{"compound": "zinc-blende Si₀.₅Ge₀.₅", "system": "(110) in-plane biaxial strain of +2.4%", "method": "GFN1-xTB (tight binding)", "calculated bandgap [eV]": 0.25, "lab value": "Si0.5Ge0.5 (alloy, amorphous): optical gap 1.43 eV (film, hydrogenated a-Si,Ge:H, about 50 at.% Ge, magnetron sputtered, Tauc plot)"}
{"compound": "cubic HfTa₃C₄", "space_group": "Pm3̄m, #221", "system": "7.5 GPa", "method": "RPBE", "N(E) within ~0.2 eV of EF [states/eV per atom]": 0.282}